Within DFT-PBEsol, PdAuSn4Bi4 [C2] (1 + 1 superlattice) is found to have a calculated bandgap of 0.00 eV. A two-dimensional (2D) nanosheet of ZrS2 (zirconium disulfide) was studied in LDA+SOC, where its calculated bandgap equals 0.93 eV. Within DFT-r2SCAN, a sheet of CdCl2 is found to have a calculated bandgap of 4.66 eV. Within GFN1-xTB (tight binding), GeSi2C3 [P63mc] is found to have a calculated bandgap of 2.51 eV. Li2TaNbO6 [R3] (1 + 1 superlattice) was studied in DFT-PBE, where its calculated bandgap equals 3.51 eV. A two-dimensional (2D) nanosheet of WSe2 (tungsten diselenide) (two layers, turned 180°, Se over a hollow) was studied in HSE06@PBE, where its calculated bandgap equals 1.96 eV. ordered Na0.5Li0.5Se [No. 156] was studied in HSE03, where its calculated bandgap equals 1.06 eV. the Mn-Pt-Ni compound Mn2Pt3Ni3 [No. 47] was studied in DFT-r2SCAN, where its calculated bandgap equals 0.00 eV. In the lab, NaTaO3 (perovskite, Pnma) shows a band gap of 4.0 eV (approximate). NaTaO3 (sodium tantalate) [No. 38] was studied in GW (G0W0@PBE), where its calculated bandgap equals 3.64 eV. Within HSE06@PBE, ordered ZnTe0.25S0.25Se0.5 [No. 156] (3 + 3 superlattice) is found to have a calculated bandgap of 1.20 eV. ordered NiS0.5Se0.5 [No. 187] was studied in DFT-PBE, where its calculated bandgap equals 0.00 eV. the cesium palladium carbide Cs2PdC2 [No. 164] was studied in DFT (LDA), where its calculated bandgap equals 1.65 eV. Measurements on HgTe (zincblende, F-43m) find a band gap of 0.0 eV (298 K, zero-gap, direct). cinnabar mercury telluride was studied in HSE06@PBE, where its calculated bandgap equals 1.01 eV. Fe2PdPtNi4 [Pm] (2 + 2 superlattice) was studied in AM05, where its calculated bandgap equals 0.00 eV. Within PBE+D3(BJ), a two-dimensional (2D) nanosheet of PbTl2GeTe2 (two layers, turned 180°, Te over Te) is found to have a calculated bandgap of 0.00 eV. InAl2N3 [Imm2] was studied in HSE06@PBE, where its calculated bandgap equals 2.75 eV. the Ti-Fe-Sn compound TiFeSn [No. 216] was studied in DFT-PBE, where its calculated bandgap equals 0.00 eV. A two-dimensional (2D) nanosheet of SnS2 (tin disulfide) (two layers, turned 180°, S over Sn) was studied in DFT-HSE06, where its calculated bandgap equals 2.28 eV. Within PBE+D2, ordered SnSe0.5S0.5 [No. 26] is found to have a calculated bandgap of 0.58 eV. A sheet of Bi3N4 (two layers, parallel, N over Bi) was studied in PBE+D3(BJ), where its calculated bandgap equals 0.00 eV. BAlSb2 [No. 156] was studied in WC, where its calculated bandgap equals 0.00 eV. Within DFT-HSE06, InGaSbBi [No. 160] (2 + 2 superlattice) is found to have a calculated bandgap of 0.00 eV. Within GW (G0W0@PBE), ordered Ga0.5Al0.5As0.75Sb0.25 [No. 5] is found to have a calculated bandgap of 1.43 eV. Within DFT (LDA), a two-dimensional (2D) nanosheet of ordered In0.5Ga0.5S (two layers, parallel, S over a deeper S) is found to have a calculated bandgap of 1.17 eV.